First-principles data

Within HSE06 on r²SCAN geometries, a Ga atom (bonded to 5 O; 2.68 Å from the defect) at an O vacancy holding two H (charge 0; as two H on metals; the missing O was bonded to 3 Ga; nearest metals Ga at 1.6 Å, Ga at 1.8 Å, Ga at 2.7 Å, Ga at 2.8 Å and Ga at 3.4 Å) in Ga$_{2}$O$_{3}$ with an amorphous structure (remark: such values missed their lab check; a learned potential made the glass) is found to have a gallium-71 quadrupolar coupling C_Q of 45.5 MHz.
A Ga atom (bonded to 4 O at 1.82 to 1.88 Å) in InGaZnO$_{4}$ (amorphous, low density, 5.53 g/cm³) (quenched sample no. 3, free of defects) was studied in LAK on r²SCAN geometries (remark: such values missed their lab check; a learned potential made the glass), where its gallium-71 quadrupolar coupling C_Q equals -11.2 MHz.